Simulation summary

With DFT (PBEsol), we obtain for Cs2CuCl4 [Pnma] a computed band gap of 0.5 eV.
With vdW-DF3-opt2, we obtain for CoP3 skutterudite a formation energy from the elements of -0.6 eV/atom. Measurements on it find a formation enthalpy of -65 kcal/mol (298 K).